With r2SCAN+D4, we obtain for C$_{7}$H$_{7}$N$_{2}$SBr (#15) an energy of formation of -0.04 eV/atom.
Calculations on Ba$_{4}$Bi$_{2}$O$_{9}$ (#194) with r2SCAN meta-GGA yield an energy of formation of -2.10 eV/atom.
With r2SCAN meta-GGA, we obtain for NiSnSb (#31) an energy of formation of -0.14 eV/atom.
Calculations on SrCu$_{2}$Se$_{2}$ (#164) with r2SCAN meta-GGA yield an energy of formation of -0.98 eV/atom.
Calculations on ZrNbC$_{2}$ (#166) with r2SCAN meta-GGA yield an energy of formation of -0.84 eV/atom.
Calculations on BaLu2S4 (Pnma) with r2SCAN meta-GGA yield an energy of formation of -2.43 eV/atom.
Calculations on magnesium boronitride (#185) with r2SCAN meta-GGA yield an energy of formation of -1.04 eV/atom.
With r2SCAN+rVV10, we obtain for AcBiSe (#139) an energy of formation of -1.69 eV/atom.
With r2SCAN+rVV10, we obtain for AgIn$_{3}$Sb$_{2}$Te$_{2}$ (#5) an energy of formation of -0.24 eV/atom.
With r2SCAN meta-GGA, we obtain for SrMo6Se8 (R-3) an energy of formation of -0.85 eV/atom.
Calculations on chalcopyrite copper thiogallate with r2SCAN meta-GGA yield an energy of formation of -0.71 eV/atom.
With r2SCAN+rVV10, we obtain for Cu$_{2}$BeI$_{4}$ (#121) an energy of formation of -0.37 eV/atom.
With r2SCAN meta-GGA, we obtain for RbScTe2 (R-3m) an energy of formation of -1.47 eV/atom.
Calculations on BiSbTeSe$_{2}$ (#160) with r2SCAN+rVV10 yield an energy of formation of -0.32 eV/atom.
With r2SCAN+U, we obtain for Ni6O7 (P-1) an energy of formation of -1.10 eV/atom.
With r2SCAN meta-GGA, we obtain for HfCoGa$_{5}$ (#123) an energy of formation of -0.34 eV/atom.